orthorhombic Ag₅Cu₄ (Fmmm), (010) face, 8.1-Å-thick slab | PBEsol | DOS within ~0.2 eV of EF 0.340 states/eV per atom
monoclinic Mg₂AuGa₂ (C2/m), Cu incorporated on the Au sublattice, on 1 of 6 sublattice sites | PET-OMAD-S (machine-learned potential) | substitution energy 0.86 eV
TeSO4 (Ima2) | HSE06 | unit cell dimension a 6.547 angstrom | lattice parameter b 12.36 angstrom | length of lattice vector c 4.526 angstrom | ρ 4.056 g/cm³ | average nearest-neighbour interatomic distance 1.645 angstrom | shortest nearest-neighbor distance 1.512 angstrom
monoclinic K₂AcLaS₄ (P2/m) | DD-PBE0 | calculated largest energy gap near the Fermi level 4.227 eV | calculated gap between the highest occupied and lowest unoccupied levels 4.227 eV
cubic ScNi₄Au (F-43m) | OFR2 | DOS within ~0.4 eV of EF 1.084 states/eV per atom
Nb10C7 (C2/m) | MACE-MPA-0 (machine-learned potential) | formation enthalpy -0.56 eV per atom
orthorhombic GaTaO₄ (Pbcn) | PBEsol | electron effective mass 0.77 mₑ
monoclinic CoAgCu (P2/m) | PBEsol | net magnetic moment μ 0.53 μB/atom
NbIr7 (Fm-3m), Ni substituting for Ir (next to 12 Ir), 1 in 28 | HSE06 | substitution energy 0.39 eV
monoclinic Cu₂HfSSe₂ (C2/m), (001) face, 19.9-Å-thick slab | HISS | calculated energy gap 1.77 eV
MnFe4Pt3Ni4 (Pmmm), neutral Fe vacancy (site 1 of 3), 48-atom cell | r2SCAN | mean outward relaxation of the nearest neighbours around the defect -0.018 angstrom | maximum change in position of a host atom 0.147 angstrom
tetragonal TiCuSb (I4/mmm) | r²SCAN+SOC | calculated energy gap 0.00 eV
monoclinic Ga₄AlN₂As₃ (Cm) | r2SCAN | DOS within ~0.4 eV of EF 0.087 states/eV per atom
Y3Sc2InN6 (P-3m1), neutral Y vacancy (site 1 of 2), 48-atom cell | TPSSh (remark: doubtful: the moment doesn't fit the electron count, so bands are partly filled on this k-mesh) | calculated largest energy gap near the Fermi level 0.773 eV | calculated gap between the highest occupied and lowest unoccupied levels 0.000 eV | net spin magnetic moment per cell 2.495 Bohr magnetons | largest local spin magnetic moment μ_spin 0.282 Bohr magnetons
ilmenite-type ZnSnO3 (R-3), (0001) surface, 9.4 Å film | PBEsol | E_surf 0.47 J/m^2
cubic LaScZn₄ (F-43m), neutral antisite Sc on the La sublattice, 24-atom simulation cell | r2SCAN | DOS within ~0.4 eV of EF 0.678 states/eV per atom
monoclinic Ga₇P₂As₅ (Cm), neutral As vacancy (site 5 of 5), 28-site supercell, all Δμ = 0 relative to the elemental phases | HSE06 (remark: doubtful: it includes the strain energy of another functional's geometry) | defect formation energy 3.83 eV
orthorhombic ordered Mg₀.₅Hg₀.₅S (Pmc2₁), (110) face, 10.6-Å-thick slab | PBEsol+D3(BJ) (remark: doubtful: it includes the strain energy of another functional's geometry) | E_surf 0.59 J/m^2
rhombohedral Sr₂NiGe (R3m), (11-20) face, 6.3-Å-thick slab | PBEsol | WF 2.92 eV
tetragonal LaVO₄ (I4₁/amd), Bi incorporated on the vanadium sublattice, on 1 of 6 sublattice sites | r2SCAN | unit cell dimension a 7.507 angstrom | length of lattice vector c 6.652 angstrom | doped-site bond distance d_avg, averaged over the 4 nearest neighbours 1.977 angstrom | per-atom volume change ΔV/V0 2.800 %
9R-BaRuO₃ (R-3m) | GAM | DOS within ~0.4 eV of EF 0.635 states/eV per atom
tetragonal LaCu₂GaSn (P4/nmm), (100) face, 6.6-Å-thick slab | HSE06 | calculated energy gap 0.00 eV
monoclinic Sc₂In₃AlN₆ (P2/m), Pb incorporated on the In sublattice (site 1 of 2), on 1 of 6 sublattice sites | PBEsol | calculated gap between the highest occupied and lowest unoccupied levels 0.000 eV
rhombohedral La₈As₃Se₅ (R-3m), I incorporated on the Se sublattice (site 1 of 3), on 1 of 10 sublattice sites | LDA | DOS within ~0.4 eV of EF 0.443 states/eV per atom